We ran ωB97M-V//ωB97X-D3(BJ) on gaseous Si(NiPr2) (name: (diisopropylamido)silicon) and found that its Si 3p component of the MO emptied upon vertical ionization is 93 % and its rms radius of the hole orbital for vertical ionization is 1.8 angstrom.
When gaseous Si(nPr) (name: propylsilicon) is calculated with ωB97M-V//ωB97X-D3(BJ), the Si 3p component of the MO emptied upon vertical ionization is 94 % and the rms radius of the hole orbital for vertical ionization is 1.7 angstrom.
We ran ωB97M-V//ωB97X-D3(BJ) on gaseous Si(NCO)3 (name: tris(isocyanato)silicon) and found that its Si 3p component of the MO emptied upon vertical ionization is 37 %, its Si 3s component of the MO emptied upon vertical ionization is 25 %, its N 2p component of the MO emptied upon vertical ionization is 18 %, its O 2p component of the MO emptied upon vertical ionization is 10 %, its C 2p component of the MO emptied upon vertical ionization is 6 % and its rms radius of the hole orbital for vertical ionization is 2.0 angstrom.
When gaseous Al(SiH3)3 (name: tris(silyl)aluminium) is calculated with ωB97M-V//ωB97X-D3(BJ), the Si 3p component of the MO emptied upon vertical ionization is 56 %, the Al 3p component of the MO emptied upon vertical ionization is 21 %, the H 1s component of the MO emptied upon vertical ionization is 13 %, the Si 3s component of the MO emptied upon vertical ionization is 4 %, the proportion of the orbital vacated on vertical ionisation lying outside the occupied shells of the free atoms is 5 % and the rms radius of the hole orbital for vertical ionization is 2.3 angstrom.
We ran ωB97M-V//ωB97X-D3(BJ) on gaseous SiCl2(OiPr) (name: dichloro(isopropoxo)silicon) and found that its Si 3p component of the MO emptied upon vertical ionization is 30 %, its Si 3s component of the MO emptied upon vertical ionization is 26 %, its Cl 3p component of the MO emptied upon vertical ionization is 25 %, its O 2p component of the MO emptied upon vertical ionization is 11 %, its proportion of the orbital vacated on vertical ionisation lying outside the occupied shells of the free atoms is 6 % and its rms radius of the hole orbital for vertical ionization is 1.8 angstrom.
We ran ωB97M-V//ωB97X-D3(BJ) on gaseous SiMe2(SiMe3) (name: dimethyl(trimethylsilyl)silicon) and found that its Si 3p component of the MO emptied upon vertical ionization is 76 %, its H 1s component of the MO emptied upon vertical ionization is 8 %, its Si 3s component of the MO emptied upon vertical ionization is 7 %, its C 2p component of the MO emptied upon vertical ionization is 6 % and its rms radius of the hole orbital for vertical ionization is 1.9 angstrom.